DFT results

Compound & Case & Method & Remark & Result \\
\hline
otherwise hydrogen-covered germanium (001)-(2×1) surface & reaction PH2* + H* → PH* + H2(g) (elimination from an adsorbed fragment; the group's H leaves with the other site's H) at neighbouring atoms of two dimers in one row (Ge-PH2 and Ge-H), 2.56 nm² cell & r²SCAN+rVV10 & not checked against measurements; a spin crossing wasn't calculated & forward reaction barrier, E$_{a}$,fwd 2.05 eV \\
Si(110) with all other surface sites terminated by H & reaction I* + H* → HI(g) (recombinative desorption) at two bonded surface atoms (Si-I and Ge-H), 1.25 nm² cell & RPBE//r²SCAN+rVV10 & r2SCAN+rVV10 missed its lab check on barriers; the saddle may be that of another motion & barrier height ΔE‡ 1.91 eV; transition-state energy relative to the adsorbed products 0.02 eV; largest energy rise from any state to any later state along the reaction coordinate, including product desorption 1.91 eV \\
α-cristobalite SiO$_{2}$(101) surface with 4.9 single silanol groups/nm² & reaction O-AlH2(NMe3)* + H2O → O-AlH(OH)(NMe3)* + H2 (co-reactant's ligand exchange; following O-H* + AlH3(NMe3) → O-AlH2(NMe3)* + H2; the grafted Al is bonded to one O of the surface), 1.63 nm² cell & HSE06-D3(BJ)//r²SCAN+rVV10 & r2SCAN+rVV10 missed its lab check on barriers; a higher saddle may lie on the way & E(TS) − E(adsorbed reactants) 0.63 eV; transition-state energy relative to the separated reactants -0.13 eV; transition-state energy relative to the adsorbed products 1.35 eV \\
InP(110) at zero adsorbate coverage & etch step *InCl + Cl2(g) → *InCl-Cl + Cl (on 1 P), where Cl is shared with In (Cl2 splitting its Cl-Cl bond; once the site has reacted with 1 Cl2), 1.47 nm² cell & HSE06-D3(BJ)//r²SCAN+rVV10 & not checked against measurements; a barrierless path may exist; a higher saddle may lie on the way; a lower path may exist; the saddle covers only a later part of the step & activation barrier relative to the initial state 0.70 eV; transition-state energy relative to the separated reactants -2.30 eV \\